Computed values

| compound | space group | theory | result |
|---|---|---|---|
| trigonal Ti₃CrGa₂C₂ | #156 | DFT-r2SCAN | mean Ti Bader volume 9.5 Å3; mean Cr Bader volume 10.2 Å3; mean Ga Bader volume 20.6 Å3; mean C Bader volume 12.2 Å3 |
| tetragonal SrMg₈Ir₄ | #139 | DFT-r2SCAN | Sr 4d partial density of states at the Fermi level per eV per Sr atom 0.64; Ir 5d partial density of states at the Fermi level per eV per Ir atom 0.90 |
| hexagonal ordered V₂Ge₀.₅Si₀.₅C | #187 | DFT-r2SCAN | ρλ product along the least favorable axis 14.7 ×10⁻¹⁶ Ω m² |
| monoclinic Ag₂MgCoF₆ | #14 | r2SCAN+U | 11 component of the elastic stiffness tensor in Voigt notation 144 GPa; 12 component of the elastic stiffness tensor in Voigt notation 81.6 GPa; 13 component of the elastic stiffness tensor in Voigt notation 85.4 GPa; 22 component of the elastic stiffness tensor in Voigt notation 134 GPa; 23 component of the elastic stiffness tensor in Voigt notation 64.1 GPa; 33 component of the elastic stiffness tensor in Voigt notation 135 GPa |